DFT results

[r²SCAN] LaNiPt4 in Cmmm (remark: doubtful: it includes the strain energy of another functional's geometry): ΔEf = -0.8 eV per atom
[PBE] ordered Al0.75Ga0.25H3 in R-3m: ΔEf = 0.1 eV per atom
[PBEsol] ordered Hf0.75Zr0.25Mn2 in P3m1: ΔEf = -0.3 eV per atom
[SevenNet-0 (machine-learned potential)] InCu3O2 in R-3m (remark: doubtful: it relaxed to a cell whose proportions differ from the given one's by over 8%): ΔEf = -0.5 eV per atom
[r2SCAN+SOC] CaZnBiF in P4/nmm (remark: doubtful: it includes the strain energy of another functional's geometry): ΔEf = -1.7 eV per atom
[LDA] alpha-tin monosulfide in Pnma: ΔEf = -0.6 eV per atom [measured: formation enthalpy -0.52 eV/atom (herzenbergite)]
[PBEsol] HfTiGe2Si2 in F222: ΔEf = -0.5 eV per atom
[SCAN] B2NP in P3m1 (remark: doubtful: it includes the strain energy of another functional's geometry): ΔEf = -0.3 eV per atom
[PET-OMat-S (machine-learned potential)] CuGaSTe in Pm (remark: doubtful: it includes the strain energy of another functional's geometry): ΔEf = -0.2 eV per atom
[r²SCAN] TiVO4 in Cmcm (remark: doubtful: it includes the strain energy of another functional's geometry): ΔEf = -2.9 eV per atom
[RPBE] Ge3ZnO4 in Cmmm (remark: doubtful: it includes the strain energy of another functional's geometry): ΔEf = -0.6 eV per atom
[PBE] Sc3In2N5 in Immm: ΔEf = -1.0 eV per atom
[PBEsol] beta-diniobium carbide in P-31m: ΔEf = -0.6 eV per atom [measured: Nb2C (cph metal sublattice): formation enthalpy -195 kJ/mol, or -0.673 eV/atom (298 K)]
[PBEsol] Hf3Ti2MoN6 in Pm: ΔEf = -1.7 eV per atom
[PW91] ThCr2Si2-type BaPd2As2 in I4/mmm (remark: doubtful: it includes the strain energy of another functional's geometry): ΔEf = -0.8 eV per atom
[PBE+D3(BJ)] CuSnO2 in P4mm, two-dimensional crystal, number of layers: 1: ΔEf = -0.7 eV per atom